Calculated properties

PET-OMAD-S+D3(BJ) (machine-learned potential) predicts that Rb<sub>2</sub>SnGeBr<sub>6</sub> (space group P4/mmm, no. 123) has a lowest ω<sub>opt</sub>(Γ) (< 0 if imaginary) of -44.59 cm⁻¹.

MACE-MPA-0 (machine-learned potential) gives PtNi<sub>3</sub>SiGe<sub>3</sub> (space group Pm, no. 6) a lowest ω<sub>opt</sub>(Γ) (< 0 if imaginary) of 83.05 cm⁻¹.

PBE gives a sheet of Ge2SSe (+1.2% biaxial strain in its plane) a lowest ω<sub>opt</sub>(Γ) (< 0 if imaginary) of 78.26 cm⁻¹.

optB88-vdW gives HfPtS<sub>4</sub> (space group P2/m, no. 10) (+1.5% isotropic strain within the (100) plane) a lowest ω<sub>opt</sub>(Γ) (< 0 if imaginary) of -65.41 cm⁻¹.

MACE-MPA-0 (machine-learned potential) gives an atomically thin sheet of GeSSe (biaxial in-plane strain ε = -3%) a lowest ω<sub>opt</sub>(Γ) (< 0 if imaginary) of 132.1 cm⁻¹.

SevenNet-0+D3(BJ) (machine-learned potential) gives cubic NaTaO3 (space group Pm-3m) (+3% uniaxial strain along [001]) a lowest ω<sub>opt</sub>(Γ) (< 0 if imaginary) of -190.3 cm⁻¹.

PBE gives Ni<sub>2</sub>CuSn (space group Amm2, no. 38) a lowest ω<sub>opt</sub>(Γ) (< 0 if imaginary) of 84.00 cm⁻¹.

PBEsol predicts that SrZn<sub>2</sub>P<sub>2</sub> (space group P-3m1, no. 164) ([11-20], [0001] shear strain component = +3%) has a lowest ω<sub>opt</sub>(Γ) (< 0 if imaginary) of 81.66 cm⁻¹.

PBEsol gives Cu3Au-type VIr<sub>3</sub> a lowest ω<sub>opt</sub>(Γ) (< 0 if imaginary) of 124.2 cm⁻¹.

PET-OMAD-S (machine-learned potential) gives an atomically thin sheet of PbI<sub>2</sub> a lowest ω<sub>opt</sub>(Γ) (< 0 if imaginary) of 58.68 cm⁻¹.

PBEsol predicts that anti-CdI2-type Ta<sub>2</sub>C has a lowest ω<sub>opt</sub>(Γ) (< 0 if imaginary) of 128.8 cm⁻¹.

PET-OMAD-S (machine-learned potential) gives Li<sub>3</sub>BiO<sub>4</sub> (space group Pmn2<sub>1</sub>, no. 31) a lowest ω<sub>opt</sub>(Γ) (< 0 if imaginary) of 69.66 cm⁻¹.